Computed values

crystal; case; functional; remark; change in mean BE difference (O 1s minus In 3d) relative to crystalline In2O3, upper extreme of 8 quenched samples [eV]; 1σ of Δ⟨EB(O 1s) − EB(In 3d)⟩ over 8 quenched samples [eV]
amorphous indium gallium oxide with an atomic In:Ga ratio of 1:2; free of defects; LAK ΔSCF on r²SCAN geometries; "such values missed their lab check; a learned potential made the glass"; 0.33; 0.08